[PET-OMat-S (machine-learned potential)] Ag2AsS3 (space group Imm2): enthalpy of formation = -0.10 eV atom⁻¹
[TM] HfW2VC4 (space group I4/mmm) (remark: doubtful: it includes the strain energy of another functional's geometry): enthalpy of formation = -0.31 eV atom⁻¹
[DFT (PBEsol)] Ga4B2PSb5 (space group P3m1, no. 156): enthalpy of formation = 0.13 eV atom⁻¹
[DFT-LDA] LiSnAs (space group P3m1, no. 156): enthalpy of formation = -0.31 eV atom⁻¹
[HSE06 hybrid DFT] BaSrLa2Ag8 (space group Immm, no. 71): enthalpy of formation = -0.27 eV atom⁻¹
[SevenNet-l3i5 (machine-learned potential)] Ti4AlC2Se (space group P-6m2): enthalpy of formation = -0.93 eV atom⁻¹
[DFT (PBEsol)] CsZnAs (space group P4/nmm): enthalpy of formation = -0.41 eV atom⁻¹
[DFT-LDA] ZrAgPdAu (space group Pmmm, no. 47): enthalpy of formation = -0.31 eV atom⁻¹
[r2SCAN meta-GGA] Sc2Se3 (space group P21/m): enthalpy of formation = -1.95 eV atom⁻¹
[RPA@r²SCAN] tetragonal GeS2 (space group I-42d): enthalpy of formation = -0.51 eV atom⁻¹; vs experiment: GeS2 (phase not stated): formation enthalpy = -125.4 kJ/mol (298 K)
[r2SCAN meta-GGA] PbSc2RuO6 (space group R3, no. 146): enthalpy of formation = -2.40 eV atom⁻¹
[DFT (PBEsol)] Hf2ZnAl3 (space group R-3m, no. 166): enthalpy of formation = -0.45 eV atom⁻¹